First-principles data

compound  case  functional  remark  result
α-cristobalite SiO2(101) surface with 4.9 single silanol groups per nm²  surface O atom (bonded to Si, and to Ga of the adsorbate; 0.3 Å below the adsorbate-free surface's top heavy atom) beside the adsorbed product of the step O-GaCl2* + H → O-GaCl* + HCl (earlier: GaCl3 monomer binds at O-H and loses Cl as HCl), at a coverage of 0.61/nm²  HSE06 ΔSCF on r²SCAN+rVV10 geometries  its lab check passed, but had no case like this; the product may have lower forms  O 1s BE (vs. E_vac of the adsorbate-free surface, one-point calibration to experiment) 536.72 eV; O 1s core-level shift with respect to the substrate line -1.23 eV
hydroxyl-terminated α-Al2O3(0001) at a bridging OH coverage of 15.3 nm⁻²  O atom (in a molecule with no bond to the surface; bonded to C; one of 3 alike) of intact adsorbed tricarbonyl(2,3-dimethylbutadiene)ruthenium, at a coverage of 0.73/nm²  PBEsol ΔSCF on r²SCAN+rVV10 geometries  its lab check passed, but had no case like this  O 1s BE (vs. E_vac of the adsorbate-free surface, one-point calibration to experiment) 537.96 eV; O 1s core-level shift with respect to the substrate line 3.61 eV
adsorbate-free wurtzite-type ZnO(10-10)  surface O atom (bonded to H and 3 Zn; level with the adsorbate-free surface's top heavy atom) beside reacted HF (split into F (on Zn) and H (on O)), at a coverage of 0.75/nm²  HSE06 ΔSCF on r²SCAN+rVV10 geometries  its lab check passed, but had no case like this; other products may be lower  O 1s BE (vs. E_vac of the adsorbate-free surface, one-point calibration to experiment) 537.58 eV; O 1s core-level shift with respect to the substrate line 2.20 eV
bare Ta(110)  O atom (in CO; bonded to C, and to 2 Ta of the surface) of the adsorbed product of the step Mo(CO)6 → Mo(CO)5* + CO*, coverage 0.81 per nm²  r²SCAN ΔSCF on r²SCAN+rVV10 geometries  its lab check passed, but had no case like this; the product may have lower forms  O 1s binding energy (referenced to the Fermi level, calibrated to one measured line) 531.65 eV
hydroxylated monoclinic HfO2(-111) slab carrying 2.3 terminal OH groups, 2.3 bridging OH groups and 2.3 H2O molecules per square nanometer of surface  surface O atom (bonded to H and Hf; accepting an H bond from N; level with the adsorbate-free surface's top heavy atom) beside reacted Zr(NMe2)4 (turned into C8H26N4Zr (with H2 from the slab, on O)), at a coverage of 0.76/nm²  HSE06 ΔSCF on r²SCAN+rVV10 geometries  its lab check passed, but had no case like this; other products may be lower  O 1s BE (vs. E_vac of the adsorbate-free surface, one-point calibration to experiment) 535.48 eV; O 1s core-level shift with respect to the substrate line 0.75 eV